DFT results

With r²SCAN+U, we obtain for KFePdO4 in P2/m an electric field gradient V_zz at K of -4.98 ×10²¹ V/m², a (V_xx − V_yy)/V_zz at the K site of 0.49, an unsigned quadrupole coupling constant (QCC) of K of 7.27 MHz, a highest K NQR frequency of 3.78 MHz, an electric field gradient V_zz at Fe of 4.58 ×10²¹ V/m² and a (V_xx − V_yy)/V_zz at the Fe site of 0.17.

Calculations on CoCrV4O12 in P1 with r²SCAN+U yield a cell volume per atom of 13.1 Å3/atom.

Calculations on TiRhZn6 in P-6m2 with DFT (r2SCAN) yield a ⟨q_Bader⟩(Ti) of 1.16 e, a ⟨q_Bader⟩(Rh) of -0.58 e and a ⟨q_Bader⟩(Zn) of -0.10 e.

With DFT (r2SCAN), we obtain for Zr5Ni4P4 in I4/m an imaginary part of the dielectric constant due to interband transitions at 3 eV of 13 and an imaginary part of the dielectric constant due to interband transitions at 5 eV of 10.